First-principles data

Q: What does r²SCAN give for oxygen-site nitrogen in monoclinic Cs2TeO2F4 [C2/m] (1 in 8)?
A: The lattice constant a is 11.00 Å, the lattice constant b is 6.307 Å, the lattice constant c is 5.071 Å, the mean distance from the doped site to its nearest neighbour is 1.927 Å and the change in volume per atom is 0.823 %.

Task: estimate the PBEsol result for the tetragonal InCo2Nb2(100) surface [P4/mbm] (7.0 Å film).
Answer: calculated band gap 0.0 eV

Q: What does HSE06 give for ferroelectric RDP [Fdd2]?
A: The calculated widest gap near the Fermi level is 7.007 eV and the calculated gap between filled and empty levels is 7.007 eV.

Task: estimate the HSE06 result for scandium-site arsenic in cubic Sc4C3 [I-43d] (1 in 16).
Answer: substitution energy 2.8 eV

Task: estimate the HSE06 result for tetragonal ordered MgS0.5Te0.5 [I-42d].
Answer: lattice constant a 6.074 Å and lattice constant c 11.99 Å

Task: estimate the HSE06 result for a (110) film of HfTiMnRh (about 9 Å thick, with Cu for the outermost Mn).
Answer: density of states within about 0.2 eV of the Fermi level 0.480 states/eV per atom

Q: What does LDA give for the monoclinic Al3InP3As(010) surface [Cm] (9.9 Å film)?
A: The electron affinity is 4.6 eV.

Q: What does HSE06 give for monoclinic Ge2TeSe2S4 [C2/m]?
A: The calculated band gap is 0.4 eV.

Task: estimate the MACE-MPA-0 (machine-learned potential) result for Cu2Ag4ZnO8 [I4/mmm] (remark: doubtful: the cell and its end members may not have kept one structure).
Answer: energy of mixing from Cu6ZnO8 and Ag6ZnO8 in the Fm-3m structure -8.006 meV/atom

Task: estimate the r2SCAN+D3(BJ) result for La2Cu2O5 [Pbam].
Answer: density of states within about 0.4 eV of the Fermi level 0.237 states/eV per atom

Q: What does r²SCAN give for a neutral Rh vacancy in MgRhCo2C [P4/mmm] (30-atom cell, from the pure elements) (remark: doubtful)?
A: The formation energy is 1.4 eV.

Task: estimate the r²SCAN result for a neutral native yttrium interstitial in trigonal CuAuPdY3Mg3 [P3] (27-atom cell) (remark: doubtful: a label or description may not fit the structure that was computed).
Answer: largest shift of a host atom 3.296 Å

Task: estimate the GAM result for the orthorhombic GaPdMg(010) surface [Pnma] (8.3 Å film) (remark: doubtful: it includes the strain energy of another functional's geometry).
Answer: surface energy 1.0 J/m2

Q: What does vdW-DF3-opt1 give for a neutral In vacancy (site 3 of 3) in In5GaSb6 [P2] (24-atom cell, from the pure elements) (remark: doubtful: it includes the strain energy of another functional's geometry)?
A: The formation energy is 2.2 eV.

Q: What does PET-OMat-S (machine-learned potential) give for trigonal SnGa2Mn2 [P-3m1]?
A: The formation energy is 0.0 eV/atom.

Q: What does PBEsol give for cobalt-site rhenium in B2 GaCo [Pm-3m] (1 in 16)?
A: The density of states within about 0.4 eV of the Fermi level is 0.558 states/eV per atom.

Q: What does PBEsol give for copper on a lattice site in hcp elemental silver (1 in 36)?
A: The substitution energy is 0.4 eV.

Q: What does HSE06 give for Ag2HgSiS2Se2 [Fmm2]?
A: The calculated widest gap near the Fermi level is 1.075 eV and the calculated gap between filled and empty levels is 1.075 eV.

Q: What does rev-vdW-DF2 give for the tetragonal GaAg8(110) surface [I4/mmm] (12.1 Å film)?
A: The density of states within about 0.2 eV of the Fermi level is 0.314 states/eV per atom.

Q: What does PBEsol give for tetragonal AuPdSrSi2 [I-4m2] (remark: without LO-TO splitting)?
A: The highest zone-center phonon frequency is 354 cm-1.

Q: What does rev-vdW-DF2 give for a neutral vacancy on the platinum sublattice (site 2 of 2) in tetragonal Al2CuPt2MnTi2 [P-4m2] (32-atom cell, from the pure elements) (remark: doubtful: it includes the strain energy of another functional's geometry)?
A: The formation energy is 2.6 eV.

Task: estimate the HISS result for trigonal Y2SSeH2 [P-3m1].
Answer: calculated smallest direct gap 3.250 eV

Q: What does PBEsol give for a neutral single vacancy in diamond (carbon) (54-atom cell)?
A: The calculated widest gap near the Fermi level is 1.998 eV and the calculated gap between filled and empty levels is 0.000 eV.
Measurements on undoped C (diamond, Fd-3m) find a band gap of 5.3 eV (0 K).

Task: estimate the rVV10 result for tellurium-site bromine (next to 2 Sb and 1 Sc) in triclinic ScSbSe2Te [P1] (1 in 6).
Answer: substitution energy -0.2 eV